Simulation summary

Crystal; Symmetry; System; Theory; Result
SrMg6Al2; P4/mmm, #123; -; OFR2; formation energy -0.09 eV/atom
CaMnF6; R-3; +1.5% biaxial strain in the (0001) plane, other dimensions held; HISS; calculated band gap 6.79 eV
L12 PtNi3; Pm-3m; +1% biaxial strain in the (001) plane; PET-OMat-S (machine-learned potential); lowest optical phonon at the zone centre (negative if imaginary) 147.0 cm⁻¹
Ba2Ag3In; Cm, #8; -; r2SCAN+D3(BJ); volume 28.4 Å³/atom
Ba4MgS5; R-3m; on the lattice of Ba4MgSe5; GGA-PBEsol; calculated band gap 2.11 eV
YInSe2; R-3m, #166; -; PET-OMat-S (machine-learned potential); "shear modulus (Hill average) 21.84 GPa; Young's modulus (Hill average) 54.68 GPa; elastic constant C11 67.03 GPa; elastic constant C12 17.45 GPa; elastic constant C13 23.53 GPa; elastic constant C33 67.61 GPa"
CuAlSnTe4; I-4, #82; -; LAK; calculated smallest direct gap 0.823 eV
TiPtS3Se; P3m1; -; rVV10; "elastic constant C33 39.94 GPa; elastic constant C44 15.22 GPa; Poisson's ratio (Hill average) 0.256"
Rb2AcBiS4; P2/m, #10; -; r²SCAN; "shortest distance from Rb to its first shell of neighbours 3.332 Å; longest distance from Rb to its first shell of neighbours 3.426 Å"
YAgSe2; C2/m, #12; -0.5% biaxial strain in the (010) plane; GGA-PBEsol; static dielectric constant 15.3
ordered AlP0.5As0.5; Pmc2_1, #26; +1.5% uniaxial strain along [100]; r²SCAN; "energy relative to the unstrained cell 1.911 meV/atom; uniaxial stress, positive in tension 1.877 GPa"
ordered In0.5Ga0.5P0.5Sb0.5; Pmm2, #25; +1% biaxial strain in the (100) plane; r²SCAN; volume 27.6 Å³/atom
CaPdNiP2; I-4m2, #119; +2.4% uniaxial strain along [001]; GGA-PBEsol; "density of states within about 0.2 eV of the Fermi level 0.452 states/eV per atom; energy relative to the unstrained cell 4.584 meV/atom; uniaxial stress, positive in tension 3.872 GPa"
NaGaS2; P-3m1; -; GGA-PBEsol; calculated smallest direct gap 1.928 eV
ScBiS2; C2/c, #15; -; MACE-MPA-0 (machine-learned potential); lowest optical phonon at the zone centre (negative if imaginary) 29.85 cm⁻¹
Cs2CoS2F; P-3m1, #164; -; SOGGA11; bulk modulus 26 GPa